{"formula": "bare molybdenum(110)", "case": "reaction HfCl4 → HfCl3* + Cl* at a full inhibitor layer of pyridine (bound by pyridine → C5H4N* + ½ H2; 4.6 per nm²), 1.54 nm² cell", "xc": "optB88-vdW//r2SCAN+rVV10", "remark": "not checked against measurements; other bonds change too", "reaction energy from the separated reactants to the adsorbed products [eV]": -0.15}
{"formula": "cleavage of hydrogen from surface-bound SiH3OH, with SiH2OH and H both staying adsorbed, on Mo5Si3(110) terminated by silicon", "xc": "optB88-vdW//rev-vdW-DF2", "remark": "not checked against measurements", "Δ_rE for separately adsorbed species [eV]": -0.72}
{"formula": "*AlHF2 → *AlHF + *F over Ir(111)", "xc": "rev-vdW-DF2", "remark": "this method puts whole depositions too far uphill; a bond is so stretched that an adsorbate may be little more than its pieces", "Δ_rE for separately adsorbed species [eV]": 1.12}
{"formula": "Hf(NH2)* → Hf* + NH2* on the Hf/N-terminated HfN(100) surface", "xc": "RPBE//rev-vdW-DF2", "remark": "this method puts whole depositions too far uphill; the program warned about an electronic state", "Δ_rE for separately adsorbed species [eV]": 1.02}
{"formula": "reaction Al(C2H5)* → Al* + C2H5* on Al-terminated θ-CuAl2(001)", "xc": "r2SCAN+rVV10//rev-vdW-DF2", "remark": "this method puts whole depositions too far uphill", "Δ_rE for separately adsorbed species [eV]": -0.08}
{"formula": "Si3N4 in the amorphous state", "case": "reaction Si-N + H2 → Si-H + H-N of one molecule with one Si-N bond, at one 1.79 Å bond picked for a low transition state, with the attacked Si bonded to 4 N, and the leaving N to 3 Si at angles of 108° and 123° to the bond", "xc": "r2SCAN on r2SCAN+rVV10 geometries", "remark": "the same calculation in r2SCAN+rVV10 missed its lab check on reaction energies; a learned potential made the glass", "Δ_rE relative to the infinitely separated molecule and glass, negative if exoergic [eV]": 0.07}
{"formula": "Si3H8* + Cl* reaction yielding SiH3SiH2SiH2* + HCl* on the Si-terminated (021) face of TiSi2 in the C49 structure (axis convention a < c < b)", "xc": "r2SCAN+rVV10//rev-vdW-DF2", "remark": "not checked against measurements; an adsorbate has partly split", "Δ_rE for separately adsorbed species [eV]": 1.04}
{"formula": "clean Si(001)-(2×1) apart from the reaction site", "case": "reaction CH3* → CH2* + H* (decomposition of an adsorbed fragment; the group's H moves to a surface Si atom that is two bonds from its site, and its C atom bonds to a surface Si atom that is bonded to its site) at the two atoms of one dimer (Si-CH3 and Si-H), 2.36 nm² cell", "xc": "r2SCAN+rVV10", "remark": "not checked against measurements; a bare dimer is flat rather than buckled in some state; a state with two lone dangling bonds may have a lower, spin-polarized form", "reaction energy ΔE [eV]": 0.33}
{"formula": "the reaction SiH3N(CH3)2* → SiH2N(CH3)2* + H* on Si-terminated tetragonal MoSi2(112)", "xc": "rev-vdW-DF2", "remark": "not checked against measurements", "Δ_rE for separately adsorbed species [eV]": -0.98}
{"formula": "clean TiN(100)", "case": "reaction RuO4 → RuO3* + O* at a full inhibitor layer of ethanol (bound by EtOH → C2H5O* + ½ H2; 6.7 per nm²), 1.78 nm² cell", "xc": "r2SCAN+rVV10", "remark": "not checked against measurements; a surface atom is drawn up, over an unknown barrier", "reaction energy from the separated reactants to the adsorbed products [eV]": -3.78}
{"formula": "ruthenium (0001) surface with an ordered (2×2) oxygen adlayer in hcp hollows at 1/4 monolayer coverage", "case": "reaction Ru(tmm)(CO)3 → Ru(tmm)(CO)2* + CO* (Ru(tmm)(CO)3 = tricarbonyl(trimethylenemethane)ruthenium), 1.01 nm² cell", "xc": "r2SCAN+rVV10", "remark": "not checked against measurements", "reaction energy from the separated reactants to the adsorbed products [eV]": -3.43}
{"formula": "the reaction TaHBr4* + H* → TaBr4* + H2* on Al-terminated Al3Ta(110)", "xc": "r2SCAN+rVV10//rev-vdW-DF2", "remark": "this method puts whole depositions too far uphill", "Δ_rE for separately adsorbed species [eV]": -0.11}